Computed values

Within optB88-vdW, tetragonal CsO2 (space group I4/mmm) (-1.2% biaxial strain in the (001) plane) is found to have a calculated band-gap energy of 0.00 eV. Within TASK, lead niobium oxide (Pb3Nb2O8) (space group R-3m) is found to have a m_h* (harmonic average over directions) of 0.987 m_0.